Computed values

Formula & Space group & Functional & Remark & top zone-centre optical mode [cm-1] \\
\hline
Cs2NiAuF6 & Fm-3m & CHGNet 0.3.0 (machine-learned potential) & without LO-TO splitting & 450 \\